Computed values

Po (space group R-3m), (0001) surface, 12.6 Å film / SG4 / surface energy 0.48 J/m2